When LuInSn (space group Imma) is calculated with DFT-PBE, the calculated density is 8.646 g/cm^3, the mean NN distance is 3.132 Å, the lattice parameter along the a axis is 5.825 Å, the b-axis length is 6.228 Å, the c-axis length is 8.650 Å and the ⟨d⟩ from the In site to its 8 NNs is 3.113 Å.
We ran r2SCAN+rVV10 on NiFeSeTe (space group Pmm2) and found that its theoretical band gap is 0.00 eV.
We ran DFT-PBEsol on Al3AsSb2 (space group P3m1) and found that its B<sub>0</sub> is 58 GPa.
When Ta3SiC4 (space group P-43m) (+1% uniaxial strain along [001]) is calculated with rev-vdW-DF2, the mean density of states in a window of roughly ±0.2 eV centred on E<sub>F</sub> is 0.554 states/eV per atom.
We ran DFT-PBE on CaZn3O4 (space group Pm) and found that its lowest optical phonon frequency at Γ (imaginary shown as negative) is 84.71 cm-1.
When MgSn<sub>2</sub>GeO<sub>4</sub> (space group Cm) is calculated with rev-vdW-DF2, the lattice parameter along the a axis is 4.824 Å, the b-axis length is 4.491 Å, the c-axis length is 11.45 Å, the calculated density is 5.415 g/cm^3, the mean NN distance is 2.026 Å and the β (conventional cell) is 99.94 deg.
When TaNb<sub>5</sub>C<sub>6</sub> (space group P-6) is calculated with DFT-PBEsol, the theoretical band gap is 0.00 eV.
When TaMo (space group Cmmm) ((100)-plane biaxial strain: +2.25%) is calculated with EAM (force field) (remark: without LO-TO splitting), the highest phonon wavenumber at q = 0 (without LO–TO splitting) is 210 cm-1.